BaZnInBi2 (space group C2/m) / r2SCAN+rVV10 / colour parameter L*: 77 / CIELAB a* (+ red, − green): 2 / colour coordinate b*: -5 / CIELAB chroma C*: 5
HfZn₁₁Al (space group C2/m) / r²SCAN / colour parameter L*: 84 / CIELAB a* (+ red, − green): 0.00 / colour coordinate b*: -4 / CIELAB chroma C*: 4
Ag₂Zn₆Ga₃ (space group P-1) / r²SCAN / colour parameter L*: 91 / CIELAB a* (+ red, − green): 1 / colour coordinate b*: 1 / CIELAB chroma C*: 1
Zr₄InN (space group P2/m) / r²SCAN / colour parameter L*: 76 / CIELAB a* (+ red, − green): 1 / colour coordinate b*: 1 / CIELAB chroma C*: 2
GaAlGe (space group F-43m) / r²SCAN / colour parameter L*: 96 / CIELAB a* (+ red, − green): -1 / colour coordinate b*: 1 / CIELAB chroma C*: 2
Y₃IrGa₅ (space group P-62m) / r²SCAN / colour parameter L*: 77 / CIELAB a* (+ red, − green): -2 / colour coordinate b*: 0.00 / CIELAB chroma C*: 2
Sr2Pt6BAs (space group I4mm) / r²SCAN / colour parameter L*: 80 / CIELAB a* (+ red, − green): -2 / colour coordinate b*: 1 / CIELAB chroma C*: 2
SrCu₈P₄ (space group I4/m) / r²SCAN / colour parameter L*: 70 / CIELAB a* (+ red, − green): -3 / colour coordinate b*: -1 / CIELAB chroma C*: 3
EuMg2 (space group P63/mmc) / r²SCAN / colour parameter L*: 83 / CIELAB a* (+ red, − green): 5 / colour coordinate b*: 6 / CIELAB chroma C*: 8
PdIn₆Sn₂ (space group Amm2) / r²SCAN / colour parameter L*: 92 / CIELAB a* (+ red, − green): 0.00 / colour coordinate b*: 1 / CIELAB chroma C*: 1
YScPt₄Ga₂ (space group P-6m2) / r²SCAN / colour parameter L*: 75 / CIELAB a* (+ red, − green): 2 / colour coordinate b*: 4 / CIELAB chroma C*: 5
La₃Mg₇Ge₄ (space group C2/m) / r²SCAN / colour parameter L*: 78 / CIELAB a* (+ red, − green): 1 / colour coordinate b*: 0.00 / CIELAB chroma C*: 1